Calculations on tetrakis(dimethylamido)hafnium adsorbed on a full inhibitor layer of (dimethylamino)trimethylsilane (bound by SiMe3(NMe2) → SiC5H14N* + ½ H2; 2.2 per nm²), less one molecule per cell, on clean Ru(10-10) (slab cell with a surface area of 0.92 nm²) with r2SCAN+rVV10 (remark: crowded by its periodic images; its electronic state is in doubt; r2SCAN+rVV10's magnetism here may be an artefact) yield a d_min(H_molecule–Ru_surface) of 2.05 angstrom, a height of the precursor Hf atom above the topmost heavy atom of the undisturbed layer of 0.2 angstrom and an adsorbate net charge from Bader analysis of 0.01 e.

With optB88-vdW//r2SCAN+rVV10, we obtain for an inhibitor layer of phenylphosphonic acid (bound by PhPO3H2 → PC6H6O3* + ½ H2) on clean TiN(100) surface (slab cell with a surface area of 1.78 nm²) (remark: r2SCAN+rVV10 missed its lab check on layers' densities and losses; its electronic state is in doubt) an incremental reaction energy per molecule from 0 to 0.6 molecules per nm² of -3.41 eV.

Calculations on AlCl3 adsorbed on a full inhibitor layer of (dimethylamino)trimethylsilane (bound by SiMe3(NMe2) → SiC5H14N* + ½ H2; 2.0 per nm²), less one molecule per cell, on clean Mo(110) (1.54 nm² supercell, gas pressure 10 Pa) with transition-state theory on optB88-vdW//r2SCAN+rVV10 (remark: not checked against measurements; with estimated vibrations) yield a log10 of the fractional coverage of physisorbed or chemisorbed intact molecules in equilibrium with the gas at 250 °C, not counting reactions of 0.0.

Calculations on tetrakis(dimethylamido)hafnium adsorbed on a full inhibitor layer of acetone (bound by acetone → C3H5O* + ½ H2; 4.7 per nm²) on clean W(110) (slab cell with a surface area of 1.48 nm²) with transition-state theory on r2SCAN+rVV10 (remark: not checked against measurements; with estimated vibrations) yield an Arrhenius activation energy for molecular desorption (250 °C) of 0.69 eV, a log10 of the pre-exponential for desorption of the adsorbed molecule without reaction, in s⁻¹, at 250 °C of 19.1, a log10 of the molecular desorption rate constant in s⁻¹ at 150 °C of 10.8 and a log10 of the molecular desorption rate constant in s⁻¹ at 250 °C of 12.4.

Calculations on the reaction Ru(EtCp)2 → Ru(EtCp)* + EtCp* (Ru(EtCp)2 = bis(ethylcyclopentadienyl)ruthenium) on (0001)-oriented wurtzite ZnO with a hydroxyl-terminated surface carrying 5.6 bridged OH groups/nm² (1.08 nm² supercell, gas pressure 10 Pa) with transition-state theory on rev-vdW-DF2//r2SCAN+rVV10 (remark: this method missed its lab check on sticking probabilities; crowded by its periodic images; the polar slab has an unscreened field; the saddle covers only part of the step) yield a kB T² d ln k/dT for the reaction from the adsorbed state at 250 °C of 1.58 eV, a log10 of the rate constant from the adsorbed state in s⁻¹ at 250 °C of -2.2, a common logarithm of the rate coefficient for the reverse process (per second) at 250 °C of 1.2 and a log10 of the site-normalised forward rate (s⁻¹) at 250 °C, reverse step neglected of -8.5.

With optB88-vdW//r2SCAN+rVV10, we obtain for tricarbonyl(trimethylenemethane)ruthenium adsorbed on clean Cu(110) (slab cell with a surface area of 1.08 nm²) (remark: not checked against measurements; the adsorbed molecule has a nearly broken bond) an energy change on adsorption of the intact molecule (negative if bound) of -2.06 eV.

Calculations on tricarbonyl(trimethylenemethane)ruthenium adsorbed on a full inhibitor layer of butylphosphonic acid (bound by BuPO3H2 → PC4H10O3* + ½ H2; 4.8 per nm²), less one molecule per cell, on clean Pt(111) (slab cell with a surface area of 1.67 nm²) with transition-state theory on optB88-vdW//r2SCAN+rVV10 (remark: not checked against measurements; the reference layer relaxed to a lower form; with estimated vibrations) yield an Arrhenius activation energy for molecular desorption (250 °C) of 0.79 eV, a log10 of the molecular desorption rate constant in s⁻¹ at 150 °C of 8.1, a log10 of the molecular desorption rate constant in s⁻¹ at 250 °C of 9.9 and a log10 of the molecular desorption rate constant in s⁻¹ at 350 °C of 11.1.

With transition-state theory on r2SCAN+rVV10 (no better than guessing on published processes), we obtain for the initial uptake of WF6 with no inhibitor on bare W(110) versus amorphous SiO2 with 4.1 OH per nm² (precursor at 10 Pa) (remark: this method missed its lab check on sticking probabilities; first steps on ideal surfaces, not a film's selectivity; one patch of a glass that a learned potential made; the slab has a lower form; this approach missed its lab check on selectivity) a log10 of the relative uptake rate on W(110) versus SiO2 at 250 °C of 4.8, a log10 of the relative uptake rate on W(110) versus SiO2 at 400 °C of 4.9 and a log10 of the relative uptake rate on W(110) versus SiO2 at 550 °C of 4.8.

Calculations on MoCl5 adsorbed on bare tetragonal W2N(001), of the β-Mo2N type (1.46 nm² cell) with transition-state theory on r2SCAN+rVV10 (remark: not checked against measurements; the slab has a lower form) yield an Arrhenius activation energy for molecular desorption (250 °C) of 8.10 eV, a log10 of the pre-exponential for desorption of the adsorbed molecule without reaction, in s⁻¹, at 250 °C of 19.6, a log10 of the molecular desorption rate constant in s⁻¹ at 150 °C of -76.8, a log10 of the molecular desorption rate constant in s⁻¹ at 250 °C of -58.4, a log10 of the molecular desorption rate constant in s⁻¹ at 350 °C of -45.9 and a log10 of the molecular desorption rate constant in s⁻¹ at 450 °C of -36.9.

Calculations on the reaction F* + Hf(MeCp)2Me(OMe) → OMe* + Hf(MeCp)2MeF (Hf(MeCp)2Me(OMe) = methoxo(methyl)bis(methylcyclopentadienyl)hafnium) on a-Si3N4 surface at coverages of 4.3 nm⁻² for F and 4.3 nm⁻² for NH (1.16 nm² supercell, gas pressure 10 Pa) with transition-state theory on r2SCAN+rVV10 (remark: this method missed its lab check on sticking probabilities; a higher saddle may lie on the way; its edge-sharing tetrahedra may be unusually reactive; one patch of a glass that a learned potential made; the slab has a lower form) yield a log10 of the site-normalised net rate (s⁻¹) at 150 °C, parallel reactions not considered of -6.9, a log10 of the site-normalised net rate (s⁻¹) at 250 °C, parallel reactions not considered of -6.5, a log10 of the site-normalised net rate (s⁻¹) at 350 °C, parallel reactions not considered of -6.2 and a log10 of the site-normalised net rate (s⁻¹) at 450 °C, parallel reactions not considered of -6.0.

With r2SCAN+rVV10, we obtain for the reaction Ru(EtCp)2 → Ru(EtCp)* + EtCp* (Ru(EtCp)2 = bis(ethylcyclopentadienyl)ruthenium) at a full inhibitor layer of (dimethylamino)trimethylsilane (bound by SiMe3(NMe2) → SiC5H14N* + ½ H2; 1.9 per nm²) on clean Ir(111) (slab cell with a surface area of 1.59 nm²) (remark: the inhibitors move aside, over an unknown barrier) a Bader atomic charge of the Ru atom taking part in the reaction, at the transition state of 0.56 e.

Calculations on the reaction C4H9S* + H* → BuSH at a full inhibitor layer of butanethiol (bound by BuSH + NH2* → C4H9S* + NH3; 3.8 per nm²) on aminated monoclinic HfO2(001), with 3.8 bridging NH2 and 3.8 bridging OH per nm² (1.06 nm² cell) with transition-state theory on r2SCAN+rVV10 (remark: this method missed its lab check on layers' densities and losses; a lower path may exist; the slab has a lower form) yield a log10 of the site-normalised net rate (s⁻¹) at 150 °C, parallel reactions not considered of -1.1, a log10 of the site-normalised net rate (s⁻¹) at 250 °C, parallel reactions not considered of 2.7, a log10 of the site-normalised net rate (s⁻¹) at 350 °C, parallel reactions not considered of 5.2 and a log10 of the site-normalised net rate (s⁻¹) at 450 °C, parallel reactions not considered of 6.7.

Calculations on the reaction [C2H5O]* + Ru(tmm)(CO)3 → [C2H5O]Ru(tmm)(CO)2* + CO (Ru(tmm)(CO)3 = tricarbonyl(trimethylenemethane)ruthenium) at a full inhibitor layer of ethanol (bound by EtOH + OH* → C2H5O* + H2O; 3.4 per nm²) on amorphous MoO3 with 4.1 × 10¹⁴ OH/cm² (model of Mo native oxide) (slab cell with a surface area of 1.46 nm²) with optB88-vdW//r2SCAN+rVV10 (remark: not checked against measurements; a structure isn't fully relaxed; one patch of a glass that a learned potential made) yield a reaction energy from the separated reactants to the adsorbed products of 0.89 eV.

With r2SCAN+rVV10, we obtain for an inhibitor layer of 3-hexyne (bound by hexyne → C6H9* + ½ H2) on bare TaN(100) (cubic, distorted) (1.54 nm² surface unit cell, packing density 0.6 molecules/nm²) (remark: its electronic state is in doubt) a work function Φ of 3.34 eV.

With r2SCAN+rVV10, we obtain for the reaction C11H19O2* + H2 → Hthd + H* at a full inhibitor layer of 2,2,6,6-tetramethyl-3,5-heptanedione (enol) (bound by Hthd + OH* → C11H19O2* + H2O; 1.8 per nm²) on amorphous Al2O3 with 7.2 OH/nm² (slab cell with a surface area of 1.11 nm²) (remark: this method missed its lab check on layers' densities and losses; one patch of a glass that a learned potential made; the slab has a lower form) a reaction energy from the separated reactants to the adsorbed products of 1.78 eV, an energy of the separated products relative to the separated reactants of 2.49 eV and a product desorption energy of 0.71 eV.

With transition-state theory on optB88-vdW//r2SCAN+rVV10, we obtain for the reaction O-H* + Hf(NMe2)4 → O-Hf(NMe2)3* + HNMe2 (Hf(NMe2)4 = tetrakis(dimethylamido)hafnium) at a full inhibitor layer of ethanol (bound by EtOH + OH* → C2H5O* + H2O; 5.7 per nm²), less one molecule per cell, on wurtzite CoO(0001) with 5.7 bridging OH per nm² (a model of native cobalt oxide) (1.40 nm² supercell, gas pressure 10 Pa) (remark: not checked against measurements; this method nearly closes the oxide's gap; with estimated vibrations) a log10 of the rate constant from the adsorbed state in s⁻¹ at 250 °C of -6.1.